Computed values

According to r²SCAN, an O vacancy near the interface of monoclinic-phase HfO₂(001) on an amorphous SiO₂ layer (2.5 Å into the monoclinic HfO2 from interface 1, at a site bonded to 4 Hf, Fermi level at the VBM of monoclinic HfO2, against O2 molecules) (remark: one site in one model; not checked against measurements) has a ΔEf, charge state +2 of 1.01 eV, a ΔEf, charge state +1 of 3.82 eV, a ΔEf, charge state 0 of 6.56 eV, a ΔEf, charge state -1 of 10.82 eV and a ΔEf, charge state -2 of 15.51 eV.
According to r2SCAN ΔSCF on r2SCAN+rVV10 geometries, a Ga atom (in CH3Ga; bonded to C, and to 3 Ir of the surface) of reacted GaMe3 (split into CH3Ga (on Ir) and 2 × CH3 (on Ir)) on O-covered Ir(111) (0.25 ML, fcc sites, 2×2) (coverage 0.98 per nm²) (remark: not checked against measurements; other products may be lower) has a core-level Ga 2p3/2 binding-energy shift (relative to Ga bonded to 3 C in gaseous GaMe3, after adding the adsorbate-free surface's work function) of -1.03 eV, an initial-state part of the Ga 2p3/2 shift (relative to Ga bonded to 3 C in gaseous GaMe3, after adding the adsorbate-free surface's work function) of 2.11 eV and a final-state (screening) part of the Ga 2p3/2 shift (relative to Ga bonded to 3 C in gaseous GaMe3, after adding the adsorbate-free surface's work function) of -3.14 eV.
At the r2SCAN + SOC + Boltzmann transport with a constant mean free path level, the lutetium germanide Lu₅Ge₃ in P6₃/mcm (r2SCAN structure) (remark: not checked against measurements) shows an orbital magnetoresistance with the field perpendicular to the current (three-axis average, field × mean free path = 100 T nm) of 2.0 %, an orbital magnetoresistance with the field perpendicular to the current (three-axis average, field × mean free path = 1000 T nm) of 46 %, an orbital Δρ∥/ρ0 averaged over three axes at Bℓ = 100 T·nm of 0.73 % and an orbital Δρ∥/ρ0 averaged over three axes at Bℓ = 1000 T·nm of 14 %.
At the RPBE//rev-vdW-DF2 level, (CH₃)₂NNH₂(ads) → N(CH₃)₂(ads) + NH₂(ads) on Rh(111) (remark: not checked against measurements) shows a reaction energy with each species adsorbed separately of -0.96 eV.
At the ωB97M-V without VV10//ωB97X-D3(BJ) level, gaseous BrO2 (name: bromine dioxide) shows a molecular dipole moment of 2.90 D.
At the ωB97X-D3(BJ) level, gaseous SnH(OMe)2 (name: hydridodimethoxotin) shows a charge on the Sn atom from Hirshfeld population analysis (HPA) of 0.54 e, a Hirshfeld atomic charge of the terminal H on the Sn centre of -0.06 e, a Hirshfeld partial charge of each methoxide ligand of -0.24 e, a Hirshfeld spin density on Sn of 0.62, a Hirshfeld spin density on the terminal H of the central Sn atom of 0.13 and a sum of Hirshfeld atomic spin populations within each methoxy group of 0.12.
At the r2SCAN+rVV10 level, the band of the Si-N stretch of NH2 bonded to Hf and Si (mixed with the motion of the slab's own bonds; 4 modes per cell) at the reacting site after the step N-HfCl3* + NH3 → N-HfCl2(NH2)* + HCl (earlier: HfCl4 binds at N-H and loses Cl as HCl) on β-phase Si₃N₄ (0001) surface with areal densities of 6.0 NH₂/nm² and 6.0 NH/nm² (1.5 nm² cell) (remark: the product may have lower forms; less sure, as it couples to atoms that were held) shows a relative contribution of the named vibration to the band of 40 %.
According to B2GP-PLYP-D3(BJ)//ωB97X-D3(BJ), the gas-phase dissociation SiH2(OiPr) → SiH(OiPr) + H (remark: not checked against measurements) has a BDE at 0 K of 2.30 eV.
At the r2SCAN on r2SCAN+rVV10 geometries level, a free-standing (0001) film of 6 cation layers cut from wurtzite (P63mc) ZnO (2×2 cell, with 2 × (F⁻ added on the positive face and H⁺ added on the negative face) per 36 Å² cell) (remark: not checked against measurements; rough, as the bare film leaves this phase) shows an E(products) − E(reactants) per pair of charges put on the faces when the bare slab takes up HF of -3.194 eV.
At the r2SCAN+rVV10 level, tetrakis(ethylmethylamido)hafnium adsorbed on (110) face of tungsten with a half monolayer of atomic oxygen adsorbed in threefold hollow positions (2×1 periodicity) (1.13 nm² cell) (remark: not checked against measurements; crowded by its periodic images) shows a molecular adsorption energy (negative if bound) of -2.73 eV.
At the r2SCAN+rVV10 level, an O atom (bonded to C and Ge; one of 4 alike) of gaseous tetramethoxygermane (Ge(OMe)4) (isolated molecule) shows a r(O-C) of 1.43 Å and a r(O-Ge) of 1.75 Å.
At the rev-vdW-DF2 level, the reaction CoH(PF3)* → Co(PF3)* + H* on Si-terminated CoSi2(111) (remark: this method missed its lab check) shows an energy barrier for the surface reaction from the adsorbed initial state of 0.15 eV.
According to transition-state theory on optB88-vdW//r2SCAN+rVV10, the reaction MoCl5 → MoCl4* + Cl* at a full inhibitor layer of 3-hexyne (bound by hexyne → C6H9* + ½ H2; 3.0 per nm²), less one molecule per cell, on Pt(111) (clean surface) (1.67 nm² cell, gas at 10 Pa) (remark: not checked against measurements; an unconfirmed saddle; the product can fall back, so it assumes a further step that takes 1 s; with estimated vibrations) has a base-10 logarithm of the per-site net rate in s⁻¹ at 250 °C, assuming no competing reactions of -4.0, a base-10 logarithm of the per-site net rate in s⁻¹ at 400 °C, assuming no competing reactions of -4.4 and a base-10 logarithm of the per-site net rate in s⁻¹ at 550 °C, assuming no competing reactions of -6.0.
At the HSE06 on r2SCAN geometries level, an In atom (bonded to 5 O; to 6 O without the defect; 2.38 Å from the defect) at an O vacancy (charge +2; the missing O was bonded to 3 In and 1 Ga; nearest metals Ga at 2.1 Å, In at 2.3 Å, In at 2.4 Å, In at 2.8 Å and Zn at 2.9 Å) in amorphous InGaZnO_x (In/Ga/Zn molar ratio 3/2/1) (remark: such values missed their lab check, which had only other elements; a learned potential made the glass; includes a lasting rearrangement of the glass) shows a ¹¹⁵In quadrupole coupling C_Q (eQV_zz/h) of 219 MHz.
According to PBEsol on r2SCAN geometries, interstitial La in amorphous LaAlO₃ (charge +3, mean over cells) (remark: not checked against measurements; a learned potential made the glass) has an effective migration barrier over 10 Å, measured from the lowest site of 3.72 eV.
At the ωB97M-V//ωB97X-D3(BJ) level, the exit-channel complex of the gas-phase WBr₅ + SiH₄ → W(SiH₃)Br₄ + HBr silylation (doublet) (remark: not checked against measurements; strong spin-orbit coupling is left out) shows an enthalpy relative to the separated reactants at 298 K of 39.6 kJ mol⁻¹.
According to r2SCAN+rVV10, the etch reaction AlF3(s) + 2 HI(g) → AlFI2(g) + 2 HF(g) of solid AlF₃ in R-3c has an energy of the overall reaction per atom removed of 4.07 eV.
At the ωB97M-V/SMD//B3LYP-D4 level, aqueous-phase scission of the silicon–oxygen bond in Si(OSiH₃)₃-OH (a molecular model for SiO₂) by the H₂F₃⁻ ion (3 further explicit waters, etchant at 1 mol/L, associative path) (remark: this method missed its lab check; the change with temperature is unreliable) shows an activation free energy at 80 °C (largest rise from the reactants or any earlier minimum) of 59.0 kJ mol⁻¹ and a log10 of the reaction rate per bond in 1/s from the Eyring equation at 80 °C with 1 M etchant of 4.1.
At the HSE06 on r2SCAN geometries level, a Zn atom (bonded to 4 O; 3.36 Å from the defect) at interstitial H (charge -1; as H on metal; nearest metals In at 1.8 Å, Zn at 1.9 Å, In at 2.3 Å, Ga at 2.5 Å and Zn at 3.4 Å) in amorphous InGaZnO_x (In/Ga/Zn molar ratio 5/1/3) (remark: such values missed their lab check; a learned potential made the glass; usually not the lowest form at this charge) shows a ⁶⁷Zn quadrupole coupling constant (C_Q) of 14.9 MHz.
According to ωB97M-V/SMD//B3LYP-D4, Si–O bond cleavage in SiH(OSiH₃)₂–OSiH₃ (HSQ cluster model) by H2O in aqueous solution (3 further explicit waters, in pure water, associative path) (remark: this method missed its lab check) has a Gibbs energy change ΔG for forming the prereaction complex from the separated reactants at 25 °C of 26.7 kJ mol⁻¹, a Gibbs free energy change at 25 °C from the separated reactants to transition state 1 (Si-O bond-forming step) of 57.1 kJ mol⁻¹, a Gibbs energy change from the separated reactants to the first intermediate (adduct) at 25 °C of 56.5 kJ mol⁻¹, a relative Gibbs energy of the adduct INT2 (25 °C, separated reactants as zero) of 86.0 kJ mol⁻¹ and a free energy of the product complex with respect to the isolated reactants at 25 °C of 32.5 kJ mol⁻¹.
According to HSE, Au substituting for In in IGZO in R3m (ordered model, charge +2) (remark: its small supercell probably lowers the symmetry) has a separation between the gold atom and each of its 6 nearest oxygen atoms of 2.02 Å and a spring constant along the Au–O axis for each of the 6 nearest O atoms of 12.3 eV/Å².
According to RPBE on r2SCAN geometries, interstitial Pt in WSi2 in I4/mmm (remark: not checked against measurements; may not be converged with the cell's size) has a solution energy of Pt relative to bulk Pt of 3.88 eV.
According to r2SCAN+rVV10//rev-vdW-DF2, an adlayer of CHC on Si-terminated TiSi(210) (axes b < c < a) (0.97 nm² cell) (remark: not checked against measurements) has an average formation energy per adsorbate at a coverage of 1.0 nm⁻², relative to gas-phase CH₄ and H₂ of 3.11 eV, an average formation energy per adsorbate at a coverage of 2.1 nm⁻², relative to gas-phase CH₄ and H₂ of 3.11 eV, an average formation energy per adsorbate at a coverage of 3.1 nm⁻², relative to gas-phase CH₄ and H₂ of 3.10 eV and an average formation energy per adsorbate at a coverage of 4.1 nm⁻², relative to gas-phase CH₄ and H₂ of 3.11 eV.
At the scalar-relativistic LDA level, an isolated pair of neutral Os atoms (lowest electronic state found, head-on collision, by centre-of-mass energy) (remark: not checked against measurements) shows a classical turning point at 300 eV of 0.991 Å, a classical turning point at 1000 eV of 0.767 Å and a classical turning point at 3000 eV of 0.583 Å.
According to ωB97M-V//ωB97X-D3(BJ), the gas-phase dissociative ionization e⁻ + BMe2(PH3) → BMe(PH3)⁺ (rearranged) + CH3 + 2 e⁻ (remark: not checked against measurements; a structure keeps a stray imaginary mode) has a thermochemical threshold Eth(0 K) of 9.63 eV.
According to ωB97X-D3(BJ), the gas-phase reaction CoCp2 + Si(OH)4 → Co(OSi(OH)3)Cp + CpH (second reactant: a molecular model of a silanol, in a model with no Si-H; surface modeled: silica) has a Co–O internuclear separation for the new bond in the first-listed product of 1.81 Å, a Co–O Mayer bond order in the first product (new bond) of 0.83, a Hirshfeld charge of Co in the first product of 0.42 e, a d(H–C) of the new bond in the second product of 1.11 Å and a Mayer bond index for the H-C bond formed in the second product of 0.92.
According to DD-RSH-CAM, Cr substituting for Zn in zinc(II) selenide (remark: this method missed its lab check) has a maximum stable charge state of 1 e and a lowest stable charge state of -1 e.
According to rev-vdW-DF2//r2SCAN+rVV10, the etch reaction GaF3(s) + HNMe2(g) → GaF2(NMe2)(g) + HF(g) of solid GaF₃ in R-3c (remark: only r2SCAN+rVV10 has a lab check's verdict) has an energy of the overall reaction per atom removed of 2.40 eV.
At the r2SCAN ΔSCF on r2SCAN+rVV10 geometries level, a C atom (bonded to 3 H and C; one of 4 alike) of intact adsorbed Hf(NEtMe)4 on dehydrated amorphous SiO₂ with strained, exposed Si sites and 1.4 free OH/nm² (coverage 0.69 per nm²) (remark: not checked against measurements; one small patch, and a learned potential made the glass; the surface is metastable, as it has a lower form; at best metastable, as a reacted form is lower) shows a C 1s core-level shift (CLS) relative to the C atom with 3 H and one C as nearest neighbors in the free Hf(NEtMe)4 molecule of 0.11 eV, an initial-state part of the C 1s shift (relative to C bonded to 3 H and C in gaseous Hf(NEtMe)4) of 0.71 eV and a final-state (screening) part of the C 1s shift (relative to C bonded to 3 H and C in gaseous Hf(NEtMe)4) of -0.60 eV.
According to LAK on r2SCAN geometries, a Ga atom (neighbours O at 1.76, 1.83, 1.85 and 1.90 Å; nearest metal Ga at 2.97 Å; 4.24 Å from the defect) at an O vacancy (charge +1; the missing O was bonded to 1 In and 2 Ga; nearest metals Ga at 2.1 Å, In at 2.1 Å, Ga at 2.6 Å, Ga at 2.9 Å and Ga at 3.4 Å) in amorphous In-Ga-O with In:Ga = 1:5 (remark: not checked against measurements; a learned potential made the glass; it may ionize in a larger cell; the isotropic part lacks core polarization; this form is never the stable one in HSE06) has a ⁶⁹Ga isotropic hyperfine coupling constant of 149 MHz, a principal hyperfine parameter Aii(⁶⁹Ga), smallest by absolute value of 144 MHz, a ⁶⁹Ga hyperfine principal value (intermediate in magnitude) of 144 MHz and a ⁶⁹Ga hyperfine principal value (largest in magnitude) of 160 MHz.
According to RPBE ΔSCF on r2SCAN+rVV10 geometries, a Si atom (in H5NSi3; bonded to 2 H and N, and to 3 Co of the surface; one of 2 alike) of reacted trisilylamine (split into H8NSi3 (on Co) and H (on Co)) on bare Co(0001) slab (coverage 1.19 per nm²) (remark: its lab check passed, but had no case like this; other products may be lower) has a Si 2p3/2 core-electron binding energy (CEBE) from EF on a scale anchored to one measured line of 100.08 eV.
At the r²SCAN level, the L10 TiAl(101) / 4 atomic planes of hcp Ru(0001) / L10 TiAl(101) junction (listed from the bottom up, matched at 2:4:2 surface cells, strained by up to 2.7%, close-packed rows parallel, the two leads aligned) (remark: an idealized interface) shows an interlayer spacing (between the Ru and the upper TiAl) of 2.11 Å, a shortest Ru-Al nearest-neighbor distance between the Ru film and the top TiAl of 2.61 Å and a shortest Ru-Ti nearest-neighbor distance between the Ru film and the top TiAl of 2.64 Å.